Calculated properties

* fourth transition state in the aqueous cleavage of the Si-N bond of Si(NHSiH3)2F-NHSiH3 (a cluster model of silicon nitride) by F⁻, 3 further explicit waters, etchant at 1 mol/L, associative path; at this point: Si-N breaks: B3LYP-D4/C-PCM Si(central)–N(leaving) bond length 2.474 angstrom, imaginary frequency magnitude 85 cm⁻¹